Simulation summary

Compound  Case  Functional  Displacement of the Zr atom from the lattice site (charge +3) [Å]
ferroelectric lithium tantalate  Zr_Ta center  HSE  0.17